First-principles data

Formula	Case	Method	Remark	F$_{max}$, restoring force on the departing fragment [eV/Å]	Rise of the departing fragment at the peak restoring force [Å]
(110)-oriented tungsten with 14.2 × 10¹⁴ hydrogen atoms/cm² added to its bare surface	recoil ejection of WH from the surface, collective kick of the WH unit (shared ligands in) along the surface normal, outward, 10 W–W, 2 W–H and 2 H–W bonds to the surface, W at −1.10 Å relative to the highest atom, 0.85 nm² cell, 0 K, one 11.74 eV trajectory, departing species = kicked atoms with ligands that went along, minus any shed	r²SCAN molecular dynamics	-	4.26	1.95
reconstructed clean monoclinic HfO$_{2}$(001) in which each replaced O then gave way to 2 Cl, at 5.7 per nm²	recoil ejection of HfCl2 from the surface, 3.963 eV recoil of HfCl$_{2}$ as a whole along the outward surface normal, 1 Hf-O and 2 Hf-Cl bonds to the surface, Hf 1.98 Å below the highest atom, 1.06 nm² cell, 0 K, single trajectory, departing fragment = kicked atoms plus any ligands still attached, minus any atoms that broke away	r²SCAN molecular dynamics	may be off, as the trajectory didn't conserve energy well	4.20	0.72